DFT results

Formula & Symmetry & Case & Method & Result \\
\hline
FeTaTe3 & P21/m & spins alternating (010) planes & r2SCAN+D3(BJ) & magnetic moment 0.00 Bohr magnetons per atom \\
triclinic Ga$_2$Si$_4$O$_{11}$ & P-1, #2 & - & rev-vdW-DF2 & mean atomic volume 13.7 A^3/atom \\